Calculated properties

Crystal	Space group	System	Method	Average DOS within approximately ±0.4 eV of the Fermi level [states/eV per atom]
Ag3CuNi2Sn2	Amm2, no. 38	neutral nickel-on-copper antisite defect, supercell size: 32 atoms	GGA-PBEsol	0.484